Computed values

- RuH(PF₃)₃ on Ru(0001): rev-vdW-DF2 (remark: some starts fell apart, so it may be short-lived) shortest Ru_ads–Ru_surf distance 2.65 Å, shortest interfacial H–Ru bond, adsorbate H to surface Ru 1.96 Å, d_max(Ru-P) within the adsorbate 2.21 Å, d_max(F-P) within the adsorbate 1.59 Å, intra-adsorbate Ru–H bond length 1.93 Å